| Formula | Space group | Functional | Remark | top zone-centre optical mode [cm-1] |
|---|---|---|---|---|
| FeGa5Ru4 | P4/mmm | DFT (PBEsol) | without LO-TO splitting | 236 |
| BCaNPd | P4/nmm | DFT (PBEsol) | without LO-TO splitting | 1347 |
| Rh2SnY3 | P4/mmm | PET-OMAD-S (machine-learned potential) | without LO-TO splitting | 190 |
| Cl6FeFr2Na | Fm-3m | DFT (PBEsol) | without LO-TO splitting | 278 |
| YAg8 | I4/mmm | PET-MAD-S 1.6 (machine-learned potential) | without LO-TO splitting | 171 |
| AuCoCu4Sn6 | P-3m1 | MACE-MPA-0 (machine-learned potential) | without LO-TO splitting | 205 |
| Co5FeZn2 | I4/mmm | PET-OMat-S (machine-learned potential) | without LO-TO splitting | 272 |
| Al3Mn4 | I4/mmm | DFT (PBEsol) | without LO-TO splitting | 415 |
| CdZn3S2Se2 | Cm | PET-OMat-S (machine-learned potential) | without LO-TO splitting | 298 |
| IrTi3 | Fm-3m | PET-OMAD-S (machine-learned potential) | without LO-TO splitting | 234 |
| CuNi3SbSn2 | Cm | SevenNet-l3i5 (machine-learned potential) | without LO-TO splitting | 245 |
| SrRhZn | Pnma | DFT (PBEsol) | without LO-TO splitting | 180 |
| AsIn5PSb3 | Imm2 | PET-OMAD-S (machine-learned potential) | without LO-TO splitting | 276 |
| BiGaO6Te | P312 | SevenNet-l3i5 (machine-learned potential) | without LO-TO splitting | 667 |
| IrNiSn4 | P4/mmm | MACE-MPA-0 (machine-learned potential) | without LO-TO splitting | 167 |
| CaNi4Sb2 | P42/mnm | DFT (PBEsol) | without LO-TO splitting | 252 |
| aluminium monoxycarbide (Al2CO) | I-42d | GAM | without LO-TO splitting | 810 |
| Be2SSe4Zn3 | I-4m2 | SevenNet-l3i5 (machine-learned potential) | without LO-TO splitting | 551 |
| BiCaCu | P63mc | DFT (PBEsol) | without LO-TO splitting | 224 |
| Mg5IrPd4 | P4/mmm | PET-OMAD-S (machine-learned potential) | without LO-TO splitting | 339 |
| La3FeGa3Ge2 | P-62m | DFT (PBEsol) | without LO-TO splitting | 183 |
| Pt3S2Se2Te2 | C2/m | PET-MAD-S 1.6 (machine-learned potential) | doubtful: it relaxed to a cell whose proportions differ from the given one's by over 8%; without LO-TO splitting | 324 |
| WRu2Al | P4/mmm | DFT (PBEsol) | without LO-TO splitting | 350 |
| IMgSbSe2 | C2/m | DFT (PBEsol) | without LO-TO splitting | 273 |